1. IrTiAs (F-43m), same cell size and shape as TiCoAs: MS2 theoretical band gap 1.20 eV
2. B<sub>4</sub>N<sub>2</sub>AsP (Pm), external pressure of 1.5 GPa: PBEsol average volume per atom 8.9 Å³/atom